{"formula": "monoclinic ZrO2(-111) hydroxylated to 4.5 bridged OH groups/nm²", "case": "surface O atom (bonded to 2 Zr; accepting an H bond from N; 0.4 Å below the adsorbate-free surface's top heavy atom) beside reacted Ta(NMe2)5 (turned into C10H31N5Ta (with H from the slab, on O)), surface coverage 0.75 nm⁻²", "xc": "r2SCAN+rVV10", "remark": "other products may be lower", "length of the shortest oxygen–zirconium bond [angstrom]": 1.99, "longest O–Zr bond length [angstrom]": 2.04, "r(H···A) as hydrogen-bond acceptor from N–H [angstrom]": 1.74}